DFT results

Compound & System & Theory & Remark & VL shift upon adsorption [eV] \\
\hline
O₃ adsorbed on Si₀.₅Ge₀.₅(100) with OH on the Si and H on the Ge of each dimer, on alternate sides of the row & coverage 0.82 per nm², intact & r2SCAN+rVV10 & the gap nearly closes, so it's sensitive to the cell and method; one random arrangement of the alloy; at best metastable, as a reacted form is lower in r2SCAN+rVV10; a bond of the surface opens & 0.74 \\
AlMeCl2 adsorbed on Si(100)-(2×1), with one OH and one H on each dimer, and every OH on the same side of the row & coverage 0.85 per nm², intact & r2SCAN+rVV10 & - & 0.49 \\
Si2H6 adsorbed on 4H-SiC(0001), with one OH on each top Si atom & coverage 1.02 per nm², intact & r2SCAN+rVV10 & an idealized termination & 0.03 \\
Si2H6 adsorbed on bare monoclinic HfO2(-111) & coverage 0.76 per nm², intact & r2SCAN+rVV10 & at best metastable, as a reacted form is lower in r2SCAN+rVV10 & 0.20 \\
adsorbed Si₂H₆ on the hydroxylated (-111) surface of monoclinic ZrO₂, with 4.5 bridging OH groups per nm² & coverage 0.75 per nm², intact & r2SCAN+rVV10 & a bond of the surface opens & 0.55 \\